Simulation summary

rhombohedral TiAlO3 (R-3), Pb replacing Ti, 1 in 8 by PBE → density of states within about 0.4 eV of the Fermi level 0.260 states/eV per atom, spin polarisation near the Fermi level 78.81 %, net spin moment of the cell 6 μB, largest spin moment on one atom 0.605 μB